As_C at a C dangling-bond site backed by three Si atoms near the SiO2/4H-SiC{0001} interface, depth 0.9 Å in the 4H-SiC, SiO2 on C-face (000-1), interface 2 | HSE06 (remark: one site in one model; not checked against measurements) | passivation reaction energy (negative if exothermic) exchanging atoms with grey As and graphite (Fermi level at mid-gap of 4H-SiC): -0.49 eV